Calculated properties

Al₂O₃(0001) (α phase, clean surface), surface Al atom (bonded to 6 O; 0.7 Å below the adsorbate-free surface's top heavy atom) beside reacted HCOOH (split into CHO2 (on Al) and H (on O)), surface coverage 0.73 nm⁻²
functional: r2SCAN+rVV10
remark: other products may be lower
shortest Al–O bond: 1.72 Å
longest Al–O bond length: 2.22 Å